Computed values

According to HSE06, monoclinic Na₂YInO₄ in P2/m (in the unit cell of Na₂YBiO₄) has a calculated lowest direct bandgap of 3.591 eV.

According to N12-SX, monoclinic Rb₂NaInI₄ in P2/m has a calculated lowest direct bandgap of 3.667 eV.

According to r2SCAN+rVV10, monoclinic Ca₂CuN₂ in C2/m has a calculated lowest direct bandgap of 0.433 eV.

At the LDA level, triclinic C₆H₄ClNO₂ in P1 (under 1 GPa) shows a calculated lowest direct bandgap of 3.139 eV.